Calculated properties

- TiHCl2 in C2/c: r²SCAN+U+rVV10 current spin polarization along the optimal direction 0.0 %, largest altermagnetic band splitting 0.00 eV, average altermagnetic spin splitting 0.000 eV
- monoclinic CaGeOsO5 in C2/c: r2SCAN current spin polarization along the optimal direction 0.0 %, largest altermagnetic band splitting 0.00 eV, average altermagnetic spin splitting 0.000 eV, energy gain of the most stable altermagnetic configuration over the lowest non-altermagnetic one -0.7 meV per magnetic atom
- PbMnO4 in I41md: r²SCAN+U current spin polarization along the optimal direction 0.0 %, largest altermagnetic band splitting 0.00 eV, average altermagnetic spin splitting 0.000 eV, energy gain of the most stable altermagnetic configuration over the lowest non-altermagnetic one -2.8 meV per magnetic atom
- cubic Li4CrCl6F in F-43m: r²SCAN+U current spin polarization along the optimal direction 0.0 %, largest altermagnetic band splitting 0.00 eV, average altermagnetic spin splitting 0.000 eV
- CuCoSeCl in I212121: r2SCAN current spin polarization along the optimal direction 0.0 %, largest altermagnetic band splitting 0.00 eV, average altermagnetic spin splitting 0.000 eV, energy gain of the most stable altermagnetic configuration over the lowest non-altermagnetic one -14.4 meV per magnetic atom
- orthorhombic La2CoO4: r²SCAN+U current spin polarization along the optimal direction 0.0 %, largest altermagnetic band splitting 0.00 eV, average altermagnetic spin splitting 0.000 eV, energy gain of the most stable altermagnetic configuration over the lowest non-altermagnetic one -0.3 meV per magnetic atom
- triclinic KCoMnF7 in P-1: r²SCAN+U current spin polarization along the optimal direction 0.0 %, largest altermagnetic band splitting 0.00 eV, average altermagnetic spin splitting 0.000 eV
- orthorhombic ZnMnCl4 in Cmcm: r²SCAN+U+rVV10 current spin polarization along the optimal direction 0.0 %, largest altermagnetic band splitting 0.00 eV, average altermagnetic spin splitting 0.000 eV, energy gain of the most stable altermagnetic configuration over the lowest non-altermagnetic one -0.6 meV per magnetic atom